Formula  Symmetry  Functional  Result
Li3Nb2VCo3Al3  Imm2  hybrid DFT (HSE06)  average distance from V to its 8 nearest neighbors 2.474 Å
Li3NbV2Co3Al3  Imm2  hybrid DFT (HSE06)  average distance from V to its 8 nearest neighbors 2.474 Å
NbV7Ru4  Cm  DFT-PBEsol  average distance from V to its 8 nearest neighbors 2.582 Å; average distance from Nb to its 8 nearest neighbors 2.618 Å